Computed values

1. Ru(C6H6)(chd) adsorbed on Ru(10-15) precovered with 5.9 CO per nm², 1.69 nm² cell, chd: 1,3-cyclohexadiene: r2SCAN+rVV10//rev-vdW-DF2 (remark: the same calculation in rev-vdW-DF2 missed its lab check on clean surfaces; an adsorbate's ring lies on the surface, and has nearly left its metal) adsorption energy (negative if bound) -4.60 eV
2. C2H2 on Al/Co-terminated CoAl(110) with 7.7 preadsorbed Al(CH3) per nm², surface cell area 0.91 nm²: optB88-vdW//rev-vdW-DF2 (remark: the same calculation in rev-vdW-DF2 missed its lab check on clean surfaces) adsorption energy (negative if bound) -1.57 eV, change in adsorption energy from the clean surface (positive if weaker) 1.34 eV
3. SiCl4/iPr-dad-covered CoSi2(111) (Si-terminated, 0.7 iPr-dad/nm²), 1.49 nm² cell, iPr-dad: 1,4-diisopropyl-1,4-diazabutadiene: RPBE//rev-vdW-DF2 (remark: the same calculation in rev-vdW-DF2 missed its lab check on clean surfaces) adsorption energy (negative if bound) 0.25 eV
4. methanol adsorbed on clean InAs(110), undissociated, 0.64 molecules/nm²: r2SCAN+rVV10 (remark: this method missed its lab check) adsorption energy (negative if bound) -0.93 eV
5. SiH2(NEt2)2 adsorbed on bare rutile SnO2(110), coverage 0.58 per nm², intact: RPBE-D3//r2SCAN+rVV10 (remark: not checked against measurements; depends on the slab's thickness; at best metastable, as a reacted form is lower in r2SCAN+rVV10) adsorption energy (negative if bound) -1.49 eV
6. Al(C2H5)2(dmap) adsorbed on Al/Cu-terminated θ-CuAl2(101), dmap: 1-dimethylamino-2-propoxide: RPBE//rev-vdW-DF2 (remark: the same calculation in rev-vdW-DF2 missed its lab check) adsorption energy (negative if bound) 0.05 eV, formation energy (against Al(s), CH4(g), H2O(g), NH3(g) and H2(g)) 7.82 eV
7. SiCl4* on Si-terminated C54-TiSi2(111) precovered by Cl* at 10.3 nm⁻², surface cell area 1.36 nm²: RPBE//rev-vdW-DF2 (remark: the same calculation in rev-vdW-DF2 missed its lab check on clean surfaces; the surface itself rearranges; the layer rearranges into a lower form than its reference; an adsorbed state may be short-lived; the layer has a lower arrangement that the search missed; may include a further rebuilding of the surface) adsorption energy (negative if bound) 0.24 eV, change in adsorption energy from the clean surface (positive if weaker) 0.02 eV
8. adsorbed atomic S on clean monoclinic HfO2(-111), surface coverage 0.76 /nm²: RPBE-D3//r2SCAN+rVV10 (remark: not checked against measurements) adsorption energy (negative if bound) -2.32 eV